tetragonal Rh₄MgGe₆(001) surface in I-42m, 9.0 Å film by r²SCAN => average nearest-neighbor distance 2.455 angstrom, film thickness (nucleus to nucleus) 8.329 angstrom, shortest nearest-neighbor distance 2.381 angstrom
In2Ga2PSb3 in R-3m by PBEsol => density of states within about 0.4 eV of the Fermi energy 0.484 states/eV per atom
tetragonal RhTa₂Zr₂(110) surface in I4/mmm, 7.0 Å film by vdW-DF-C09 => density of states within about 0.2 eV of the Fermi energy 1.165 states/eV per atom
rhombohedral AlPdSr₂ in R3m by HSE06 => density of states within about 0.2 eV of the Fermi energy 0.686 states/eV per atom, avg. Fermi velocity vF 4.924 10⁵ m/s
orthorhombic TiGe(001) surface in Cmcm, 5.5 Å film by vdW-DF2 (remark: doubtful: it includes the strain energy of another functional's geometry) => surface formation energy 1.0 J m-2
orthorhombic Al₂Co₃Ti in Cmmm by PBEsol => polycrystalline longitudinal elastic wave velocity vl 6.796 km s⁻¹, vt (polycrystal) 3.647 km s⁻¹, ΘD (elastic) 533.4 K
rhombohedral Bi₂IrLiO₆ in R3 by r2SCAN+rVV10+SOC => density of states within about 0.4 eV of the Fermi energy 0.369 states/eV per atom
trigonal SrSbAsO₆ in P312, neutral native arsenic interstitial (Asᵢ), 27-atom cell by optB86b-vdW => net spin magnetic moment per cell 1 μ_B, maximum local spin moment 0.142 μ_B
tetragonal ordered Cd₀.₂Hg₀.₈Te in I-4, neutral antisite cadmium on the tellurium sublattice (Cd_Te) (next to 4 Hg), 30-atom cell by r²SCAN => calculated widest gap in the density of states around EF 0.503 eV, calculated HOMO-LUMO gap 0.019 eV [experiment: undoped Cd0.2Hg0.8Te (alloy, F-43m): band gap = 0.16 eV (298 K, optical absorption)]
trigonal Mn₂SrF₆(10-11) surface in P-31m, 14.0 Å film by r2SCAN+rVV10 (remark: doubtful: the result may have an error that comes from the set-up or the analysis) => maximum local spin moment 4.436 μ_B
rhombohedral Ti₃ScMg₂S₈ in R-3m, neutral antisite scandium on the titanium sublattice (Sc_Ti), 28-atom cell, from the pure elements by r²SCAN => formation energy E_f -1.6 eV
hexagonal Al₃Ta₄ in P6/mmm, vanadium substitutional on tantalum (8-fold site), 1 in 16 by MACE-MPA-0 (machine-learned potential) => ΔE_sub 0.0 eV
rhombohedral ordered ZnSe₀.₅Te₀.₅ in R3m by HSE06 => cell volume per atom 26 Å3/atom
Hf5CN4 in C2/m, (100) surface, 13.9 Å film by r2SCAN+SOC => density of states within about 0.2 eV of the Fermi energy 0.263 states/eV per atom
orthorhombic Ti₂BN(001) surface in Cmcm, 9.0 Å film by PET-MAD-S 1.6 (machine-learned potential) => surface formation energy 3.2 J m-2
ZrGa2-type Al₂Ti, zirconium substitutional on titanium (Zr_Ti), 1 in 12 by MACE-MPA-0 (machine-learned potential) => ΔE_sub -0.1 eV
CaGa3Al in I4mm by OFR2 (remark: doubtful: it includes the strain energy of another functional's geometry) => ΔEf -0.3 eV/atom
rhombohedral GaAg₃Y₄ in R-3m, neutral missing silver atom (v_Ag) (site 1 of 2), 32-atom cell, from the pure elements by r²SCAN => formation energy E_f 1.5 eV
rhombohedral Al₃B₄N₆As in R3m, germanium substitutional on boron (Ge_B) (site 1 of 4), 25% Ge by r2SCAN+SOC => density of states within about 0.4 eV of the Fermi energy 0.160 states/eV per atom
trigonal Ti₃S₅Te in P31m by r2SCAN+rVV10 => density of states within about 0.4 eV of the Fermi energy 0.245 states/eV per atom
Zr3InN2 in P63/mmc, B substituting for N, 1 in 12 by r²SCAN => density of states within about 0.4 eV of the Fermi energy 0.438 states/eV per atom
rhombohedral AgNi₂IrO₆ in R3, fluorine substitutional on oxygen (F_O) (4-fold site), 1 in 24 by PBEsol (remark: doubtful) => ΔE_sub -0.7 eV
TlCaTeI, sulfur substitutional on iodine (S_I) in a sheet, 1 in 9 by LDA (remark: doubtful: it includes the strain energy of another functional's geometry) => ΔE_sub 2.0 eV
cubic Bi₂Ni(110) surface in Pa-3, 6.9 Å film by r2SCAN+rVV10 => electron work function 4.1 eV